Simulation summary

Formula & Symmetry & Case & Method & Result \\
\hline
TiV$_2$Al & F$\bar{4}$3m & - & r²SCAN & Weiss temperature 235 K \\
PtAu2In4 & P-1 & 197Au Mössbauer spectrum & r²SCAN & Au quadrupole splitting -2.88 mm/s; principal component of the electric field gradient at the gold site -27.1 ×10²¹ V/m²; Au-site field-gradient asymmetry parameter 0.05 \\